At the r2SCAN+D3(BJ)+SOC level, Sb substituting for Te in ZrNbSe2Te2 [P2/m] (1 in 8) shows an average DOS within approximately ±0.4 eV of the Fermi level of 0.504 states/eV per atom.
According to r2SCAN+SOC, Ba2Pt3PdGa4 [#21] has an average DOS within approximately ±0.4 eV of the Fermi level of 0.505 states/eV per atom.